DFT results

[optB88-vdW//r2SCAN+rVV10] amorphous SiO2 with 4.1 F per nm², methoxo(methyl)bis(methylcyclopentadienyl)hafnium adsorbed, 1.45 nm² cell (remark: not checked against measurements; one patch of a glass that a learned potential made; the adsorbed molecule has a nearly broken bond; the slab has a lower form): energy of molecular adsorption, with negative values meaning bound = -1.04 eV
[HSE06-D3(BJ)//r2SCAN+rVV10] F-terminated amorphous HfO2 (6.7 F nm⁻²), tetrakis(dimethylamido)hafnium adsorbed, 1.19 nm² cell (remark: not checked against measurements; one patch of a glass that a learned potential made; the slab has a lower form): energy of molecular adsorption, with negative values meaning bound = -2.93 eV
[r2SCAN+rVV10] pristine Ru(0001), bis(ethylcyclopentadienyl)ruthenium adsorbed on a full inhibitor layer of benzenethiol (bound by PhSH → C6H5S* + ½ H2; 1.9 per nm²), less one molecule per cell,, 1.57 nm² cell (remark: not checked against measurements; the inhibitors move aside, over an unknown barrier): energy of molecular adsorption, with negative values meaning bound = -2.21 eV
[r2SCAN+rVV10] pristine Cu(111), RuO4 adsorbed on a full inhibitor layer of 1-octanethiol (bound by OctSH → C8H17S* + ½ H2; 6.1 per nm²), 1.48 nm² cell (remark: not checked against measurements): energy of molecular adsorption, with negative values meaning bound = -0.73 eV